First-principles data

WMoS4, sheet, -0.5% biaxial strain in its plane
functional: Stillinger-Weber (force field)
strain energy per atom: 0.626 meV/atom
average in-plane stress σ2D (+ tensile, − compressive): -0.733 N/m

Mo2SeS3, sheet, -1.2% uniaxial strain along a shortest lattice vector
functional: Stillinger-Weber (force field)
strain energy per atom: 1.271 meV/atom
2D uniaxial stress σ (positive in tension): -1.179 N/m

LiNb2AgO6 (R32), -1% uniaxial strain along [0001]
functional: PBEsol
strain energy per atom: 0.684 meV/atom
axial stress under uniaxial loading (tensile positive): -1.735 GPa

SnTiS₄ (P3̄m1, no. 164), -1.2% biaxial strain in the (0001) plane
functional: PBE+D3(BJ)
strain energy per atom: 3.305 meV/atom
half-trace of the in-plane stress tensor (compression negative): -2.075 GPa

rutile TiO₂ (P4₂/mnm, no. 136), +0.75% biaxial strain in the (100) plane
functional: PBEsol
strain energy per atom: 1.054 meV/atom
half-trace of the in-plane stress tensor (compression negative): 2.386 GPa

SnZnN₂ (R3m, no. 160), +2% biaxial strain in the (0001) plane
functional: r2SCAN
strain energy per atom: 10.55 meV/atom
half-trace of the in-plane stress tensor (compression negative): 6.165 GPa

alpha-GaLiO₂ (R3̄m, no. 166), -1% uniaxial strain along [0001]
functional: PBEsol
strain energy per atom: 0.697 meV/atom
axial stress under uniaxial loading (tensile positive): -2.056 GPa

VNb₂Ti₂N₅ (I4mm, no. 107), -1% biaxial strain in the (100) plane
functional: PET-OMat-S (machine-learned potential)
strain energy per atom: 2.985 meV/atom
half-trace of the in-plane stress tensor (compression negative): -4.715 GPa

rock-salt LiH, -3% biaxial strain in the (111) plane, other dimensions held
functional: PBEsol
strain energy per atom: 5.970 meV/atom
half-trace of the in-plane stress tensor (compression negative): -3.659 GPa

rock-salt BaTe (Fm3̄m, no. 225), -1.2% uniaxial strain along [001]
functional: r2SCAN
strain energy per atom: 1.509 meV/atom
axial stress under uniaxial loading (tensile positive): -0.916 GPa

alpha-Si₃N₄, +1.8% shear strain between [0001] and [1-100]
functional: PBEsol
strain energy per atom: 1.286 meV/atom
τ: 2.166 GPa

NbTi₄N₅ (I4/m, no. 87), +3% biaxial strain in the (001) plane
functional: GFN1-xTB (tight binding)
strain energy per atom: 20.39 meV/atom
half-trace of the in-plane stress tensor (compression negative): 10.81 GPa

TiZrHf₂O₈ (Pm, no. 6), +4.5% biaxial strain in the (010) plane
functional: PBEsol
strain energy per atom: 43.75 meV/atom
half-trace of the in-plane stress tensor (compression negative): 13.18 GPa

Mo₂TaZr₂Hf (Imm2, no. 44), -3% biaxial strain in the (001) plane
functional: SevenNet-l3i5 (machine-learned potential)
strain energy per atom: 20.89 meV/atom
half-trace of the in-plane stress tensor (compression negative): -5.865 GPa

InAl5P2As4 (Pmm2), -1.2% biaxial strain in the (010) plane
functional: GFN1-xTB (tight binding)
strain energy per atom: 2.241 meV/atom
half-trace of the in-plane stress tensor (compression negative): -1.346 GPa

WNbS₃Te (P3m1, no. 156), -1% biaxial strain in the (0001) plane
functional: PBE+D3(BJ)
remark: doubtful
strain energy per atom: 0.963 meV/atom

Pt2Si3C3Sn2 (P3m1), +2.4% biaxial strain in the (11-20) plane, other dimensions held
functional: rVV10
remark: doubtful
strain energy per atom: 17.71 meV/atom

Ga2Al3 (C2/m), -1.2% biaxial strain in the (001) plane
functional: PET-MAD-S 1.6 (machine-learned potential)
strain energy per atom: 1.107 meV/atom
half-trace of the in-plane stress tensor (compression negative): -0.957 GPa

MgCdS2 (R3m), +1.5% biaxial strain in the (10-10) plane
functional: MACE-MPA-0 (machine-learned potential)
strain energy per atom: 2.533 meV/atom
half-trace of the in-plane stress tensor (compression negative): 1.101 GPa

SnRbCsBr₂Cl₄ (I4̄m2, no. 119), +3% shear strain between [100] and [001]
functional: PBE
strain energy per atom: 0.532 meV/atom
τ: 0.161 GPa

Ni₃Pt₂Co₃ (P4̄m2, no. 115), -0.8% biaxial strain in the (001) plane
functional: rSCAN
remark: doubtful
strain energy per atom: 1.496 meV/atom
half-trace of the in-plane stress tensor (compression negative): -2.280 GPa

ordered W₀.₂₅Mo₀.₇₅O₃ (Pm, no. 6), +2% biaxial strain in the (001) plane
functional: rev-vdW-DF2
strain energy per atom: 7.395 meV/atom
half-trace of the in-plane stress tensor (compression negative): 4.588 GPa

In₃P₂As (P3m1, no. 156), +1.5% biaxial strain in the (0001) plane
functional: GFN1-xTB (tight binding)
strain energy per atom: 3.951 meV/atom
half-trace of the in-plane stress tensor (compression negative): 1.547 GPa

WReS₂Se₂ (P6̄m2, no. 187), +2% uniaxial strain along [1-100], other dimensions held
functional: LDA
remark: doubtful: it includes the strain energy of another functional's geometry
strain energy per atom: 19.93 meV/atom